Computed values

AuSbO2 (space group #166), biaxially strained by -1% in the (0001) plane by GGA-PBEsol => elastic strain energy 1.186 meV/atom, half-trace of the in-plane stress tensor (compression negative) -0.956 GPa
Ba5Ga5Si (space group P-6m2) by PET-OMAD-S (machine-learned potential) => formation energy per atom -0.43 eV per atom
Sc4YN5 (space group #87) by r²SCAN => C33 386.9 GPa, C44 161.2 GPa, Poisson's ratio ν_H in the Hill approximation 0.193, polycrystalline P-wave velocity 9.342 km/s, transverse elastic wave velocity in the polycrystal 5.761 km/s, elastic-constant Debye temperature T_D 823.3 K
GaK2H5 (space group #123) by RPA@r2SCAN => formation energy per atom -0.14 eV per atom
WGe2 (space group #139), biaxially strained by +1.2% in the (001) plane by MS0 => calculated band gap 0.00 eV
ZnZrMg (space group #129) by HISS => DOS within ~0.2 eV of E_F 0.450 states/eV per atom
Co4ZrHf2Ge2Si2 (space group #71) by HSE => average volume per atom 14.0 Å^3/atom
Mg2LuSbO6 (space group R3) by BEEF-vdW => elastic-constant Debye temperature T_D 529.1 K
YFeI (space group P-3m1) by r2SCAN+D3(BJ) => DOS within ~0.2 eV of E_F 0.355 states/eV per atom, DOS spin polarization near E_F -63.00 %, maximum local spin moment 1.782 μ_B
Pb6SSe3Te2 (space group #156) by r²SCAN => crystallographic density D_x 7.971 g cm⁻³, mean nearest-neighbour distance 3.095 Å, lattice constant a 4.428 Å, cell parameter along the c axis 21.68 Å, mean first-shell distance at the Pb site 3.109 Å
Sr4RhAg3 (space group R-3m), on the lattice of Ca4RhAg3 by HSE => C33 99.75 GPa, C44 20.55 GPa, Poisson's ratio ν_H in the Hill approximation 0.339, polycrystalline P-wave velocity 3.744 km/s, transverse elastic wave velocity in the polycrystal 1.849 km/s, elastic-constant Debye temperature T_D 213.1 K
C10H8N6 (space group #4), pressurized to 1 GPa by HSE06+D3 => calculated band gap 4.86 eV